DFT results

HSE06 run on Al8As7Sb in F-43m, substitutional hafnium impurity at the aluminum site, ordered alloy, 16e Wyckoff site, 4-fold As coordination, average bond length 2.48 Å finished: Hf–As nearest-neighbour bond length for charge +1 = 2.59 Å, Hf off-site displacement, q = +1 = 0.05 Å, Hf–As nearest-neighbour bond length for charge 0 = 2.61 Å, Hf off-site displacement, q = 0 = 0.05 Å